DFT results

## amorphous In-Ga-Zn oxide (In:Ga:Zn = 2:1:2), nearest metal to an H on metal at interstitial H (charge -1)
LAK ΔSCF on r2SCAN geometries results
remark: not checked against measurements; a learned potential made the glass; some sites include a lasting rearrangement of the glass; most sites probably have a lower form
Ga 2p XPS BE shift variability between sites where the probed atom is Ga (1 SD, n = 5): 0.17 eV
Zn 2p XPS BE shift variability between sites where the probed atom is Zn (1 SD, n = 16): 0.34 eV

## a-InGaO (In:Ga = 3:1), nearest metal to an H on metal at an O vacancy holding two H (charge +2)
LAK ΔSCF on r2SCAN geometries results
remark: not checked against measurements; a learned potential made the glass; some sites include a lasting rearrangement of the glass
Ga 2p XPS BE shift variability between sites where the probed atom is Ga (1 SD, n = 5): 0.27 eV

## amorphous Ga-Zn oxide (Ga:Zn = 1:1), nearest metal to an H on metal at an O vacancy holding one H (charge +1)
LAK ΔSCF on r2SCAN geometries results
remark: not checked against measurements; a learned potential made the glass
Ga 2p XPS BE shift variability between sites where the probed atom is Ga (1 SD, n = 14): 0.24 eV